HSE predicts that the W(Hf)-O(i) complex in monoclinic hafnium(IV) oxide [P2_1/c] (charge -1, spin 1/2, about C1 symmetry, nucleus: O with 1 W at 1.96 Å and 3 Hf at 2.18 to 2.83 Å, 1.96 Å from the atom with the most spin) has an isotropic ¹⁷O hyperfine coupling a of -1.12 MHz, an axial ¹⁷O hyperfine coupling b (A∥ = a + 2b) of -6.17 MHz, a quadrupole coupling eQVzz/h of ¹⁷O of -3.68 MHz, a field-gradient asymmetry η of 0.19, a net spin on the atom (in its Voronoi cell) of 0.031 electrons and a net p spin on the atom (in its PAW sphere) of 0.012 electrons.

rev-vdW-DF2 gives the band of the C-C stretch of CH3 bonded to C (mixed with the skeletal bend at C bonded to three C and Hf; 2 modes per cell) at the reacting site after the step O-H* + Hf(MeCp)2Me(OMe) → O-Hf(MeCp)2Me* + MeOH on α-cristobalite SiO2(101) with 4.9 single silanols per nm² (1.6 nm² cell) (remark: not checked against measurements; the product may have lower forms) an infrared intensity (per cell, field normal to the surface) of 1.4 km/mol.